We ran ωB97M-V//ωB97X-D3(BJ) on the metathesis reaction SiF4 + SiH3N(CH3)2 → SiF3N(CH3)2 + SiH3F in the gas phase (remark: not checked against measurements) and found that its ΔG_r at 1 bar and 100 °C is -16.0 kJ/mol, its ΔG_r at 1 bar and 200 °C is -15.8 kJ/mol, its ΔG_r at 1 bar and 300 °C is -15.5 kJ/mol and its ΔG_r at 1 bar and 400 °C is -15.1 kJ/mol.